- BiScSe3 (#2): SevenNet-l3i5 (machine-learned potential) shear modulus (VRH average) 12.72 GPa, E_VRH 32.67 GPa, Voigt-Reuss-Hill Poisson ratio ν_VRH 0.284, polycrystalline P-wave velocity 2.742 km/s, isotropic aggregate VS 1.505 km/s, θD^el 162.5 K
- Ag2LiPS4 (#121): PET-OMat-S (machine-learned potential) shear modulus (VRH average) 14.39 GPa, E_VRH 38.84 GPa, C11 54.94 GPa, C12 32.27 GPa, C13 38.64 GPa, C33 62.44 GPa
- NiHfSiAs (#129): MACE-MPA-0 (machine-learned potential) shear modulus (VRH average) 69.93 GPa, E_VRH 179.1 GPa, C11 215.7 GPa, C12 120.5 GPa, C13 103.9 GPa, C33 159.3 GPa
- Ag8Sn (I4/mmm): PET-OMat-S (machine-learned potential) shear modulus (VRH average) 18.83 GPa, E_VRH 52.46 GPa, C11 118.3 GPa, C12 50.22 GPa, C13 77.36 GPa, C33 92.26 GPa
- SnIn2MgO6 (#187): MACE-MPA-0 (machine-learned potential) shear modulus (VRH average) 29.55 GPa, E_VRH 82.77 GPa, C11 195.3 GPa, C12 171.9 GPa, C13 95.15 GPa, C33 166.5 GPa
- Mg2PbCl6 (#162): MACE-MPA-0 (machine-learned potential) shear modulus (VRH average) 14.57 GPa, E_VRH 37.82 GPa, C11 54.99 GPa, C12 24.90 GPa, C13 21.21 GPa, C33 40.86 GPa
- In5TlCu2P4S4 (#121): MACE-MPA-0 (machine-learned potential) shear modulus (VRH average) 22.81 GPa, E_VRH 60.97 GPa, C11 84.22 GPa, C12 54.57 GPa, C13 52.63 GPa, C33 73.73 GPa
- IrTiSr2O6 (#12): MACE-MPA-0 (machine-learned potential) shear modulus (VRH average) 42.46 GPa, E_VRH 116.7 GPa, Voigt-Reuss-Hill Poisson ratio ν_VRH 0.374, polycrystalline P-wave velocity 5.578 km/s, isotropic aggregate VS 2.502 km/s, θD^el 361.9 K